a-Ga-Zn-O (cation ratio Ga:Zn = 2:1), Ga atom (neighbours O at 1.84, 1.84 and 1.93 Å; H at 1.55 Å; nearest metal Ga at 2.70 Å; 1.55 Å from the defect) at an O vacancy with one H 3.4 Å away (charge +1; as H on metal; the missing O was bonded to 2 Ga and 1 Zn; the metals nearest to the vacant site are Ga at 1.7 Å, Ga at 2.0 Å, Zn at 2.1 Å, Ga at 3.3 Å and Zn at 3.4 Å) by HSE06 on r2SCAN geometries (remark: such values missed their lab check; a learned potential made the glass; the sign means little, as η is near 1) -> nuclear quadrupole coupling constant C_Q of ⁷¹Ga -28.8 MHz, asymmetry parameter η of the electric field gradient tensor 0.89
theta-Al2O3 (C2/m), F on O's site next to F on O's site, charge +1, spin 1/2, on the O site with 3 Al at a mean 1.83 Å and the O site with 3 Al at a mean 1.79 Å, about C1 symmetry, nucleus: Al with 3 O at 1.75 to 1.80 Å and 1 F at 1.98 Å, 2.71 Å from the atom with the most spin by DD-PBE0 on HSE06 geometries (remark: this charge is never the stable one; the isotropic part lacks core polarization) -> isotropic hyperfine parameter a for ²⁷Al 359 MHz, ²⁷Al anisotropic hyperfine constant b (A∥ = a + 2b) 22.5 MHz
TaP (No. 109), suspended (001)-oriented film, 2.85 nm in thickness,, Ta-terminated upper face, dissimilar lower face, 20 atomic layers, 300 K, current flow along the in-plane <100> axis of lower conductance by r²SCAN (remark: not checked against measurements; magnetic here, unlike the bulk, perhaps spuriously; functionals differ widely on its moments) -> ballistic-limit G/W (chemical potential shift Δμ = -0.2 eV) 11.8 G₀/nm, ballistic-limit G/W (chemical potential shift Δμ = -0.1 eV) 9.98 G₀/nm, ballistic-limit G/W (chemical potential shift Δμ = +0.1 eV) 5.30 G₀/nm, ballistic-limit G/W (chemical potential shift Δμ = +0.2 eV) 4.79 G₀/nm
gaseous MoO2(N(CH3)2)(acac), acac: acetylacetonate by ωB97X-D3(BJ) -> μ 6.08 D
In-Ga-Zn oxide (amorphous, 2:3:1 metal atomic ratio), In atom (bonded to 6 O; 3.89 Å from the defect) at an O vacancy holding one H (charge +1; as H on metal; the missing O was bonded to 2 Ga and 1 Zn; nearest metals Ga at 1.7 Å, Zn at 2.2 Å, Ga at 2.2 Å, Zn at 2.8 Å and Ga at 3.2 Å) by LAK on r2SCAN geometries (remark: such values missed their lab check, which had only other elements; a learned potential made the glass; includes a lasting rearrangement of the glass) -> C_Q(¹¹⁵In) 124 MHz
Si0.5Ge0.5(100)-2×1 passivated with one chlorine atom per dimer atom, one impact of a neutral 25 eV Ar atom, θ = 0°, impact point 0.1 Å from the uppermost Si atom, impact parameter 0.64 Å to an Cl at +1.9 Å and 0.10 Å to an Si at 0 Å relative to the top, T_s = 0 K, at the instant of maximum projectile force by PBEsol on r2SCAN geometries (remark: not checked against measurements; one trajectory, not a mean) -> potential energy change ΔE_pot from the resting slab and far-off projectile 10.84 eV
interstitial H near the interface of Al2SiO5 on GaN(0001), 2.8 Å into the amorphous Al2SiO5 from interface 2, the N face, (000-1), of GaN against Al2SiO5, bonded to 1 O at charge +1, bonded to 1 Al at charge -1 by HISS (remark: one site in one model; a metastable level in HSE06; not converged with the cell's size; the same calculation in HSE06 missed its lab check) -> ε(0/-1) − E_VBM, GaN 1.75 eV
reaction Al(EtCp)Cl* → AlCl* + (EtCp)* on Al-terminated Ni2Al3(10-11) by harmonic transition-state theory on optB88-vdW//rev-vdW-DF2 (remark: the same calculation in rev-vdW-DF2 missed its lab check on barriers; DFT didn't follow the whole path) -> log10 of the forward rate constant in s⁻¹ at 200 °C 6.6, log10 of the forward rate constant in s⁻¹ at 300 °C 7.8, log10 of the forward rate constant in s⁻¹ at 400 °C 8.7, log10 of the backward rate constant in site⁻¹ s⁻¹ at 300 °C and unit coverages 1.7
amorphous In-Ga-Zn oxide (In:Ga:Zn = 1:4:1), O atom (neighbours Ga at 1.91 Å (which has 5 O), Zn at 2.12 Å (4 O), In at 2.12 Å (5 O), In at 2.37 Å (6 O); 2.41 Å from the defect) at an O vacancy (charge +2; the missing O was bonded to 2 Ga and 1 Zn; nearest metals Ga at 1.9 Å, Zn at 2.1 Å, Ga at 2.6 Å, Ga at 3.4 Å and Ga at 3.4 Å), 1 eV broadening, energy scale calibrated to ZnO's measured peak by LAK with a full core hole on r2SCAN geometries (remark: not checked against measurements; a learned potential made the glass; includes a lasting rearrangement of the glass) -> O K-edge absorption intensity at the top of peak 1 of 3 (as a cross section) 1.03 Mb, σ_abs at O K-edge peak 2 of 3 0.74 Mb, absolute height of the 3rd of 3 oxygen K-edge absorption peaks 0.35 Mb
Ta monomer on monolayer WS2 by PBEsol (remark: the same calculation in r2SCAN+rVV10 missed its lab check on metal adatoms; a closer site of lower spin may have been missed; the adatom is metastable, as it's lower once it enters or rearranges the surface) -> energy change on adsorbing an isolated atom on the surface (negative if bound) -2.783 eV
RuSi (No. 221), Nb in solid solution, rich limits from the elemental reference phases or the onset of spontaneous vacancy formation, neglecting secondary compound phases by RPBE on r2SCAN geometries (remark: the same calculation in r2SCAN missed its lab check; may not be converged with the cell's size; this route is in doubt) -> equilibrium activation energy for diffusion by the Ru vacancy mechanism, relative to its most stable site (Ru-rich limit) 4.22 eV, equilibrium E_a for Si-vacancy-assisted diffusion from the ground-state site, Ru-rich 3.39 eV, equilibrium E_a for Ru-vacancy-assisted diffusion from the ground-state site, Si-rich 3.74 eV, equilibrium activation energy for diffusion by the Si vacancy mechanism, relative to its most stable site (Si-rich limit) 4.79 eV
ordered PbZr0.5Ti0.5O3 (No. 160), Se_O, 9b site, nearest neighbors 1 Ti + 1 Zr, mean bond length 2.05 Å, growth limit giving the lowest formation energy, Δμ(Se) = -0.32 eV and Δμ(O) = -1.47 eV vs. the elemental phases by r2SCAN with HSE06 band edges (remark: a lower state may be missing; an unsure finite-size correction; not checked against measurements) -> formation energy in the +6 charge state with the Fermi level at the valence band maximum -4.39 eV
step HCOOH* → HCOO* + H* on COD-precovered Ru(0001) (1.3 COD/nm²), 1.59 nm² cell, cod: 1,5-cyclooctadiene by harmonic transition-state theory on optB88-vdW//rev-vdW-DF2 (remark: the same calculation in rev-vdW-DF2 missed its lab check on clean surfaces' barriers; any barrier to entering the layer is left out) -> log10(reaction probability per collision from the gas) at 300 °C, site blocking by the layer ignored 0.0
wurtzite ZnO, Li_Zn-Li_Zn pair, charge -1, spin 1/2, about C1 symmetry, nucleus: Zn with 4 O at 1.95 to 1.98 Å, 1.98 Å from the atom with the most spin by HSE06 (remark: the isotropic part lacks core polarization) -> a_iso(⁶⁷Zn) -20.0 MHz, ⁶⁷Zn dipolar hyperfine coupling T (A∥ = a_iso + 2T) -1.94 MHz
vacant Ga site holding 3 added H near the interface between amorphous Al2O3 and the amorphous InGaZnO4 beneath it, depth in a-InGaZnO4 = 2.2 Å, relative to interface 1 by HISS (remark: one site in one model; includes a wider rearrangement of the stack; an unsure charge correction; the same calculation in HSE06 missed its lab check) -> Fermi level above the amorphous InGaZnO4 VBM at which charge states +4 and +3 have equal formation energy 1.10 eV
Ba-doped polar orthorhombic Hf0.5Zr0.5O2 (Pca2₁) with Ba on 3.12% of cation sites and charge-compensating vacancies on 1.56% of O sites, epitaxially strained to the (111) plane of the polar phase at +2% biaxial strain, in its own lowest-energy orientation, single Zr16Hf15BaO63 SQS by r2SCAN+rVV10 -> volume/cation 34.60 Å³, average in-plane stress (positive = tensile, negative = compressive) 6.1 GPa
IrAl (Pm-3m), Hf on Ir's site by r²SCAN -> Hf Bader charge 1.18 e, Hf site moment, m(Hf) 0.48 Bohr magnetons, relaxation volume 10.0 Å³, closest Hf-Al contact 2.71 Å, closest Hf-Ir contact 2.96 Å
reaction Hf(N(CH3)2)3(NH3)(Cp)* → Hf(HN(CH3)2)(N(CH3)2)2(NH2)(Cp)* on Hf/N-terminated HfN(100) by r2SCAN+rVV10//rev-vdW-DF2 (remark: the same calculation in rev-vdW-DF2 missed its lab check; a much lower path may exist) -> E_a from the adsorbed reactant 1.84 eV
α-cristobalite SiO2(101) surface with 4.9 single silanol groups/nm², reaction O-B(OMe)2* + H2O → O-B(OH)(OMe)* + MeOH (co-reactant's ligand exchange; following O-H* + B(OMe)3 → O-B(OMe)2* + MeOH; the grafted B is bonded to one O of the surface), cell area 1.63 nm² by transition-state theory on RPBE//r2SCAN+rVV10 (remark: r2SCAN+rVV10 missed its lab check on barriers; a higher saddle may lie on the way) -> log10 of the pseudo-first-order rate constant (s⁻¹) for reaction of a free site with the gas at 1 Torr and 100 °C -6.5, log10 of the pseudo-first-order rate constant (s⁻¹) for reaction of a free site with the gas at 1 Torr and 200 °C -5.0, log10 of the pseudo-first-order rate constant (s⁻¹) for reaction of a free site with the gas at 1 Torr and 300 °C -4.0, log10 of the pseudo-first-order rate constant (s⁻¹) for reaction of a free site with the gas at 1 Torr and 400 °C -3.3, log10(k_f/s⁻¹) at 100 °C starting from the adsorbed pre-reaction complex 0.3, log10(k_f/s⁻¹) at 200 °C starting from the adsorbed pre-reaction complex 2.6
In-Ga-Zn oxide (amorphous, 2:1:1 metal atomic ratio), In atom (bonded to 6 O; 3.44 Å from the defect) at an O vacancy holding two H (charge +2; as one H on metal and a hydroxyl; the missing O was bonded to 1 In, 2 Ga and 1 Zn; nearest metals Ga at 1.7 Å, Zn at 2.0 Å, In at 2.2 Å, Ga at 2.9 Å and In at 3.8 Å) by LAK on r2SCAN geometries (remark: such values missed their lab check, which had only other elements; a learned potential made the glass) -> C_Q(¹¹⁵In) 195 MHz
TiN(111) surface with every next-layer N site occupied by NH, reaction N-TiF3* + NH3 → N-TiF2(NH2)* + HF (co-reactant's ligand exchange; following N-H* + TiF4 → N-TiF3* + HF; the grafted Ti is bonded to one N of the surface), 0.93 nm² supercell by r2SCAN+rVV10 -> zero-point energy correction to the activation energy from the adsorbed state -0.11 eV, ΔZPE of the transition state relative to the separated reactants 0.01 eV, ZPE shift of the initial-state adsorption energy (before reaction) 0.12 eV, zero-point energy correction to the reaction energy from the separated reactants to the separated products -0.06 eV
alpha-quartz GeO2, V_O-V_Ge pair, charge +1, spin 1/2, about C1 symmetry, nucleus: Ge with 4 O at 1.74 to 1.77 Å, 1.77 Å from the atom with the most spin by r2SCAN on HSE06 geometries (remark: the isotropic part lacks core polarization) -> ⁷³Ge isotropic HF parameter a 27.5 MHz, ⁷³Ge axial hyperfine parameter b (defined by A∥ = a + 2b) -0.61 MHz
tetragonal SrTiO3 (No. 140), Co_Ti, charge 0, spin 1/2, about C1 symmetry, nucleus: Co with 6 O at 1.82 to 1.95 Å, part of the defect and with the most spin by DD-PBE0 on HSE06 geometries (remark: transition-metal guests' couplings missed their lab check; some of the distortion may be the host's own; the orbital term is left out, and may be large) -> A_iso(⁵⁹Co) -116 MHz, axial hyperfine interaction constant b for Co-59 (A∥ = a + 2b) -171 MHz
gaseous nBu, name: butyl radical by G0W0@ωB97X-D3(BJ)//ωB97X-D3(BJ) (remark: not checked against measurements) -> binding energy of occupied level 7, counted from the highest, with levels of like energy grouped 15.0 eV, binding energy of occupied level 8, counted from the highest, with levels of like energy grouped 15.3 eV, binding energy of occupied level 9, counted from the highest, with levels of like energy grouped 16.1 eV, binding energy of occupied level 10, counted from the highest, with levels of like energy grouped 19.3 eV, binding energy of occupied level 11, counted from the highest, with levels of like energy grouped 20.6 eV, binding energy of occupied level 12, counted from the highest, with levels of like energy grouped 23.3 eV
4H-SiC (P63mc), B on Si's site next to S on C's site, 4H polytype, charge 0, spin 1/2, on the hexagonal site of C and the hexagonal site of Si, about Cs symmetry, nucleus: Si with 4 C at 1.88 to 1.89 Å, 5.65 Å from the atom with the most spin by PBEsol on HSE06 geometries (remark: the cell is far too small for this state; sensitive to the k-mesh) -> spin density integrated over the atom's Voronoi cell 0.014 electrons
an SnS-type monolayer of SnGeSeTe (Ge and Se above, Sn and Te below), in a form with the polar displacement turned along the zigzag axis, on the polar form's lattice by PBEsol (remark: not checked against measurements; the gap closes away from the polar form, so it's sensitive to the k-mesh) -> relative energy E_rel with the polar configuration as reference 120.07 meV per 4-atom cell
a shorted capacitor of polar (Pca21) Hf0.5Zr0.5O2 (111) between Ru(0001) electrodes, 6 cation planes thick, ordered alloy, hcp Ru strained to fit the film, abrupt single-domain model, polarization counted from cubic fluorite, polarized from bottom to top, with one added O atom just under cation plane 6 from the bottom (by its place in the cubic fluorite), one per 45 Å², neutral cell by PBEsol on r2SCAN+rVV10 geometries (remark: not checked against measurements; the added atom left the layer that it was put in) -> uncorrected E_form of the added O (reference O2, 0 K) -3.06 eV
Mo(NH3)P(PF3)* dissociation to Mo(NH3)(PF3)* and P* on the Mo/N termination of β-Mo2N(001) by rev-vdW-DF2 (remark: this method puts whole depositions too far uphill) -> reaction energy relative to isolated adsorbed species, without coadsorbate interactions 0.49 eV
β-Si3N4(0001) with 6.0 NH2 and 6.0 NH per nm², band of the antisymmetric C-H stretch of CH3 bonded to N (the higher in wavenumber of 2 such; 2 modes per cell) at the reacting site before the step N-Hf(NH2)(NMe2)2* + NH3 → N-Hf(NH2)2(NMe2)* + HNMe2 (earlier: Hf(NMe2)4 binds at N-H and loses NMe2 as HNMe2, then NH3 replaces the grafted group's NMe2 with NH2, releasing HNMe2), 1.5 nm² cell by r2SCAN+rVV10 (remark: such values missed their lab check in r2SCAN+rVV10) -> intensity-weighted mean harmonic frequency 3064 1/cm, ν_anh (Morse estimate) 2930 1/cm, harmonic frequency with H replaced by D 2265 1/cm
amorphous In-Ga-Zn oxide (In:Ga:Zn = 5:1:3), nearest metal to an H on metal at an O vacancy holding one H (charge -1; with two electrons trapped on metals) by HSE06 ΔSCF on r2SCAN geometries (remark: not checked against measurements; a learned potential made the glass; without the cell's charged background, about 0.2 eV higher per unit of positive charge; most sites may ionize in a larger cell; most sites are probably less stable than at charge +1) -> average Zn 2p BE shift for the 7 sites with 3 O and 1 H nearest neighbors (vs. the Zn mean in the defect-free film) -0.04 eV, average Zn 2p BE shift for the 3 sites with 4 O and 1 H nearest neighbors (vs. the Zn mean in the defect-free film) -0.41 eV
H_i in the interfacial region of Al2O3 on Si(001), 0.5 Å into the amorphous Al2O3 from interface 1, the upper (001) face of Si against Al2O3, bonded to 1 O at charge +1, bonded to 1 Al at charge -1 by HSE06 (remark: one site in one model; a metastable level; its rebonding leaves an atom further out short of a bond; this method missed its lab check) -> E(0/-1) − E_V, with E_V of Si 0.94 eV, energy from the 0/-1 defect level up to the conduction band minimum of silicon 0.18 eV, Fermi level above the amorphous Al2O3 VBM at which charge states 0 and -1 have equal formation energy 3.17 eV, (0/-1) charge transition level below the CBM of amorphous Al2O3 2.27 eV
BN (No. 216), V_B-C_N pair, charge 0, spin 1, about C3v symmetry, nucleus: B with 4 N at 1.53 to 1.58 Å, 1.53 Å from the atom with the most spin, mean of 3 alike by PBEsol on HSE06 geometries (remark: the sign means little, as η is near 1) -> C_Q(¹¹B) 0.34 MHz